Simulation summary

1. silicon (001) covered by hafnium disilicide, with Ga segregation: r2SCAN with HSE06 band edges (remark: this method failed its lab check) electron barrier 0.50 eV, hole barrier 0.62 eV
2. indium phosphide (001) covered by Nb3Au2: r2SCAN with HSE06 band edges (remark: this method failed its lab check) electron barrier 0.40 eV, hole barrier 0.94 eV
3. β-Ga2O3 (001) covered by pentatitanium trisilicide: r2SCAN with HSE06 band edges (remark: this method failed its lab check) electron barrier 0.00 eV, hole barrier 4.18 eV
4. silicon (001) covered by Ru2Si, with Al segregation: r2SCAN with HSE06 band edges (remark: this method failed its lab check) electron barrier 0.69 eV, hole barrier 0.43 eV
5. amorphous MgSiO3 on monolayer WSe2: r2SCAN with hybrid band edges (remark: a learned potential made the glass; this method failed its lab check) electron barrier 2.316 eV, hole barrier 3.781 eV
6. Zr5Al3C (10-11) (P63/mcm)/selenium (10-10) (P3121) contact: r2SCAN+rVV10 with HSE06 band edges (remark: this method failed a lab check: a barrier's change between two metals on one substrate) electron barrier 1.20 eV, hole barrier 0.38 eV
7. a-B2Hf2O7/gallium phosphide: r2SCAN with hybrid band edges (remark: a learned potential made the glass; this method failed its lab check) electron barrier 2.254 eV, hole barrier 2.831 eV
8. diiridium phosphide (100) (Fm-3m)/hafnium trisulfide (001) (P21/m) contact: r2SCAN+rVV10 with HSE06 band edges (remark: this method failed a lab check: a barrier's change between two metals on one substrate) electron barrier 0.51 eV, hole barrier 1.43 eV
9. VSb2 on GaN(000-1): r2SCAN with HSE06 band edges (remark: this method failed its lab check) electron barrier 0.50 eV, hole barrier 2.65 eV
10. strontium (10-11) (P63/mmc)/magnesium telluride (10-10) (P63mc) contact: r2SCAN+rVV10 with HSE06 band edges (remark: this method failed a lab check: a barrier's change between two metals on one substrate) electron barrier 0.80 eV, hole barrier 2.31 eV
11. rhodium (111)/lanthanum oxybromide (001) stack: r2SCAN+rVV10 with HSE06 band edges electron barrier 1.71 eV
12. cobalt disilicide (111) (Fm-3m)/hafnium oxide (10-1) (P21/c) contact: r2SCAN+rVV10 with HSE06 band edges (remark: this method failed a lab check: a barrier's change between two metals on one substrate) electron barrier 1.68 eV, hole barrier 3.98 eV